| crystal | symmetry | functional | remark | energy of mixing from MgCd2Te3 and MgCd2Se3 in the Cc structure [meV/atom] |
|---|---|---|---|---|
| Mg2Cd4Te3Se3 | P1 | r2SCAN+rVV10 | doubtful: it includes the strain energy of another functional's geometry | 9.789 |